Formula  Symmetry  System  Method  ⟨ε_⊥⟩ [%]
rhombohedral CoGeNiSi3  R3m  +0.8% uniaxial deformation along [0001]  r2SCAN meta-GGA  -0.185